Simulation summary

When the reaction AlH2(N(CH3)3)* → AlH(N(CH3)3)* + H* on Mo(110) is calculated with harmonic transition-state theory on RPBE//rev-vdW-DF2 (remark: no saddle, as the path falls straight to the products; further bonds break past the saddle), the log10 of the forward rate constant in s⁻¹ at 200 °C is 12.3, the log10 of the forward rate constant in s⁻¹ at 300 °C is 12.4, the log10 of the forward rate constant in s⁻¹ at 400 °C is 12.4 and the lg(k_rev/s⁻¹) at 300 °C, site-normalised, unit coverages is 10.7. We ran harmonic transition-state theory on rev-vdW-DF2 on the reaction SiFCH3* → SiCH3* + F* on Si-terminated MnP-type RhSi(011) (axes b < a < c) (remark: this method missed its lab check on barriers) and found that its log10 of the forward rate constant in s⁻¹ at 200 °C is 8.7, its log10 of the forward rate constant in s⁻¹ at 300 °C is 9.4, its log10 of the forward rate constant in s⁻¹ at 400 °C is 9.9 and its lg(k_rev/s⁻¹) at 300 °C, site-normalised, unit coverages is 9.0. We ran harmonic transition-state theory on optB88-vdW//rev-vdW-DF2 on the reaction Ru(Me-amd)* + H* → Ru* + HMe-amd* on Ru/Si-terminated CsCl-type RuSi(110) (HMe-amd: N,N'-dimethylacetamidine, Me-amd: N,N'-dimethylacetamidinate) (remark: the same calculation in rev-vdW-DF2 missed its lab check on barriers; only an estimate, as no saddle converged) and found that its log₁₀(k1/s⁻¹), forward step, per site with θ = 1 for each adsorbed reactant, T = 200 °C is -1.5, its log₁₀(k1/s⁻¹), forward step, per site with θ = 1 for each adsorbed reactant, T = 300 °C is 0.7, its log₁₀(k1/s⁻¹), forward step, per site with θ = 1 for each adsorbed reactant, T = 400 °C is 2.3 and its lg(k_rev/s⁻¹) at 300 °C, site-normalised, unit coverages is 7.5. When the dissociation of adsorbed CH₃OH into adsorbed CH₃ and OH on the Si-terminated Mo₃Si(110) surface is calculated with harmonic transition-state theory on rev-vdW-DF2 (remark: this method missed its lab check on barriers), the log10 of the forward rate constant in s⁻¹ at 200 °C is -0.7, the log10 of the forward rate constant in s⁻¹ at 300 °C is 1.8, the log10 of the forward rate constant in s⁻¹ at 400 °C is 3.5, the lg(k_rev/s⁻¹) at 300 °C, site-normalised, unit coverages is -9.4 and the base-10 logarithm of the reactive sticking coefficient at 300 °C is -8.6. When the reaction Ru(chd)(CO)3* → Ru(chd)(CO)2* + CO* on Ru(0001) precovered with 1.3 chd per nm² (1.59 nm² cell, chd: 1,3-cyclohexadiene) is calculated with harmonic transition-state theory on optB88-vdW//rev-vdW-DF2 (remark: the same calculation in rev-vdW-DF2 missed its lab check on clean surfaces' barriers; the search may have missed a lower arrangement of the layer; may be too fast, as any rise to the separated fragments isn't counted), the log10 of the forward rate constant in s⁻¹ at 200 °C is 11.4, the log10 of the forward rate constant in s⁻¹ at 300 °C is 11.8, the log10 of the forward rate constant in s⁻¹ at 400 °C is 12.1 and the log10(sr) at 300 °C, with sr the reactive sticking coefficient without blocking by the layer is 0.0. We ran harmonic transition-state theory on rev-vdW-DF2 on the reaction CH2N* → HCN* + H* on Al/Ni-terminated NiAl(110) (remark: this method missed its lab check on barriers) and found that its log10 of the forward rate constant in s⁻¹ at 200 °C is 1.2, its log10 of the forward rate constant in s⁻¹ at 300 °C is 3.3, its log10 of the forward rate constant in s⁻¹ at 400 °C is 4.8 and its lg(k_rev/s⁻¹) at 300 °C, site-normalised, unit coverages is 5.8. We ran harmonic transition-state theory on RPBE//rev-vdW-DF2 on the reaction CH3CC* + O* → CH2CC* + OH* on Cu(111) and found that its log₁₀(k1/s⁻¹), forward step, per site with θ = 1 for each adsorbed reactant, T = 200 °C is 6.6, its log₁₀(k1/s⁻¹), forward step, per site with θ = 1 for each adsorbed reactant, T = 300 °C is 7.5, its log₁₀(k1/s⁻¹), forward step, per site with θ = 1 for each adsorbed reactant, T = 400 °C is 8.2 and its lg(k_rev/s⁻¹) at 300 °C, site-normalised, unit coverages is 11.7. When the reaction cyclo[CH(SiCl3)CHCHCHCH]* → cyclo[CH(SiCl2)CHCHCHCH]* + Cl* on Ni-terminated δ-Ni2Si(100) (axes b < a < c) is calculated with harmonic transition-state theory on optB88-vdW//rev-vdW-DF2 (remark: the same calculation in rev-vdW-DF2 missed its lab check on barriers; the barrier may be too low, as DFT didn't follow the whole path), the log10 of the forward rate constant in s⁻¹ at 200 °C is -0.3, the log10 of the forward rate constant in s⁻¹ at 300 °C is 2.0, the log10 of the forward rate constant in s⁻¹ at 400 °C is 3.7, the lg(k_rev/s⁻¹) at 300 °C, site-normalised, unit coverages is -7.0 and the base-10 logarithm of the reactive sticking coefficient at 300 °C is 0.0. We ran harmonic transition-state theory on RPBE//rev-vdW-DF2 on dissociation of adsorbed AlCl₃ into AlCl₂* and Cl* on Al-terminated Al₃Ta(110) and found that its log10 of the forward rate constant in s⁻¹ at 200 °C is 8.5, its log10 of the forward rate constant in s⁻¹ at 300 °C is 9.3, its log10 of the forward rate constant in s⁻¹ at 400 °C is 9.9, its lg(k_rev/s⁻¹) at 300 °C, site-normalised, unit coverages is 12.0 and its base-10 logarithm of the reactive sticking coefficient at 300 °C is 0.0. We ran harmonic transition-state theory on optB88-vdW//rev-vdW-DF2 on the reaction C2H6* → 2 CH3* on Ni(111) (remark: the same calculation in rev-vdW-DF2 missed its lab check on barriers) and found that its log10 of the forward rate constant in s⁻¹ at 200 °C is -10.8, its log10 of the forward rate constant in s⁻¹ at 300 °C is -7.0, its log10 of the forward rate constant in s⁻¹ at 400 °C is -4.3, its lg(k_rev/s⁻¹) at 300 °C, site-normalised, unit coverages is -4.0 and its base-10 logarithm of the reactive sticking coefficient at 300 °C is -18.4. We ran harmonic transition-state theory on r2SCAN+rVV10//rev-vdW-DF2 on Ta(NH₃)F₅* → Ta(NH₂)(HF)F₄* on the N-terminated ε-TaN(101̄1) surface (remark: the same calculation in rev-vdW-DF2 missed its lab check on barriers; the barrier may be far too high, as the path may not begin at the reactant's lowest pose; only an estimate, as no saddle converged) and found that its log10 of the forward rate constant in s⁻¹ at 200 °C is -14.4, its log10 of the forward rate constant in s⁻¹ at 300 °C is -9.5, its log10 of the forward rate constant in s⁻¹ at 400 °C is -6.1 and its log10 kb(300 °C) in s⁻¹, backward reaction is 0.2. When the reaction SiHI2* → SiI2* + H* on Si-terminated tetragonal WSi2(112) is calculated with harmonic transition-state theory on r2SCAN+rVV10//rev-vdW-DF2 (remark: the same calculation in rev-vdW-DF2 missed its lab check on barriers; no saddle, as the path falls straight to the products), the log10 of the forward rate constant in s⁻¹ at 200 °C is 8.9, the log10 of the forward rate constant in s⁻¹ at 300 °C is 9.4 and the log10 of the forward rate constant in s⁻¹ at 400 °C is 9.8. When the reaction SiCl* → Cl* + Si* on Ni/Si-terminated NiSi(010) (axes b < a < c) is calculated with harmonic transition-state theory on r2SCAN+rVV10//rev-vdW-DF2 (remark: the same calculation in rev-vdW-DF2 missed its lab check on barriers; the saddle is mainly another motion than the bond's breaking), the log10 of the forward rate constant in s⁻¹ at 200 °C is 6.7, the log10 of the forward rate constant in s⁻¹ at 300 °C is 7.7, the log10 of the forward rate constant in s⁻¹ at 400 °C is 8.4 and the lg(k_rev/s⁻¹) at 300 °C, site-normalised, unit coverages is 7.0. When the dissociation of adsorbed CHCHCHCHCH into adsorbed CHCHCHCHC and H on Ir(111) is calculated with harmonic transition-state theory on RPBE//rev-vdW-DF2, the log10 of the forward rate constant in s⁻¹ at 200 °C is 10.3, the log10 of the forward rate constant in s⁻¹ at 300 °C is 10.8, the log10 of the forward rate constant in s⁻¹ at 400 °C is 11.1 and the lg(k_rev/s⁻¹) at 300 °C, site-normalised, unit coverages is 7.5. We ran harmonic transition-state theory on rev-vdW-DF2 on the dissociation of adsorbed HCOO into adsorbed CO₂ and H on Rh(111) (remark: this method missed its lab check on barriers) and found that its log10 of the forward rate constant in s⁻¹ at 200 °C is 5.1, its log10 of the forward rate constant in s⁻¹ at 300 °C is 6.5, its log10 of the forward rate constant in s⁻¹ at 400 °C is 7.5 and its lg(k_rev/s⁻¹) at 300 °C, site-normalised, unit coverages is 4.5. We ran harmonic transition-state theory on rev-vdW-DF2 on the reaction MoO2Br2* + Si* → MoO2Br* + SiBr* on Si-terminated tetragonal MoSi2(112) (remark: this method missed its lab check on barriers) and found that its log₁₀(k1/s⁻¹), forward step, per site with θ = 1 for each adsorbed reactant, T = 200 °C is 1.6, its log₁₀(k1/s⁻¹), forward step, per site with θ = 1 for each adsorbed reactant, T = 300 °C is 3.4 and its log₁₀(k1/s⁻¹), forward step, per site with θ = 1 for each adsorbed reactant, T = 400 °C is 4.7.